Calculated properties

cubic CaTiO3
functional: DFT-PBEsol
remark: doubtful
directional harmonic mean hole mass ⟨1/mh*⟩⁻¹: 1.120 m₀

InGa3P4 in No. 8
functional: MACE-MPA-0 (machine-learned potential)
V/N: 22.4 Å³/atom